With r2SCAN+rVV10, we obtain for Cs2P2S6 [Immm, orthorhombic] a gap slope with pressure of -79.6 meV/GPa, a computed gap slope with log volume of 0.93 eV, a computed least direct gap slope with log volume of 0.80 eV and a hydrostatic bulk modulus of 11.7 GPa.